Computed values

| Crystal | Space group | System | Functional | Result |
|---|---|---|---|---|
| tetragonal HfRu$_{2}$Cu | P4/mmm | - | DFT (PBEsol) | E$_{form}$ -0.20 eV/atom |
| orthorhombic Al$_{3}$B$_{4}$P$_{5}$As$_{2}$ | Imm2 | +1.5% biaxial strain in the (010) plane | HSE06 hybrid DFT | theoretical band-gap energy 0.84 eV |
| hexagonal NbSe | P$\bar{6}$m2 | - | r2SCAN meta-GGA | V/N 17.8 A^3/atom |
| monoclinic Sn$_{4}$PbMgSe$_{6}$ | C2/m | - | MACE-MPA-0 (machine-learned potential) | G$_{VRH}$ 17.67 GPa; E$_{VRH}$ 46.02 GPa; VRH Poisson's ratio 0.302; longitudinal sound speed in the polycrystalline material 3.227 km/s; polycrystalline transverse sound velocity 1.719 km/s; Θ$_{D}$ (elastic) 189.9 K |
| NbRuCoAl | Pmmm | - | DFT (PBEsol) | magnetic moment 0.17 μB/atom |
| Hf2TeSH2Br2 | Pm | - | rev-vdW-DF2 | directional harmonic mean hole mass ⟨1/m$_{h}$*⟩⁻¹ 0.655 mₑ; median ħω of optical transitions 4.809 eV |
| cubic Ni$_{2}$CuZn | Fm$\bar{3}$m | on the lattice of Ni2CuSn | r2SCAN meta-GGA | theoretical band-gap energy 0.00 eV |
| monoclinic C$_{6}$H$_{2}$Cl$_{2}$O$_{4}$ | P2$_{1}$/c | at 6 GPa | HSE06+D3(BJ) | theoretical smallest direct gap 1.711 eV; directional harmonic mean hole mass ⟨1/m$_{h}$*⟩⁻¹ 2.095 mₑ |
| Ag5Sn3 | C2/m | - | PET-OMAD-S (machine-learned potential) | bulk modulus K 74 GPa |
| Bi2O2S | Pnnm | +1.5% biaxial strain in the (100) plane | rSCAN | directional harmonic mean hole mass ⟨1/m$_{h}$*⟩⁻¹ 0.874 mₑ |
| orthorhombic K$_{3}$NaAg$_{2}$SbBi | Imm2 | - | HSE06 hybrid DFT | V/N 33.7 A^3/atom |
| CdAl2O4 | P21/m | - | HSE06+BSE | index of refraction at 589 nm (excitons included) 1.894 |